Formula & Space group & System & Theory & Result \\
\hline
monoclinic intermetallic Cs$_3$NaAu$_3$ & C2/m & - & r2SCAN & shear modulus 7 GPa; E 18 GPa \\
cubic Gd$_3$AlO (gadolinium aluminum oxide) & Pm$\bar{3}$m & (111) surface plane, slab: large & the study of adsorption in HSE06+D4 (starting from r2SCAN's structures) & ΔE$_{ads}$(CO) at the HSE06-D4 level -2.83 eV \\